Calculated properties

Bi13O20 [P23]
functional: r2SCAN meta-GGA
remark: without LO-TO splitting
ω<sub>max</sub>(Γ): 650 cm-1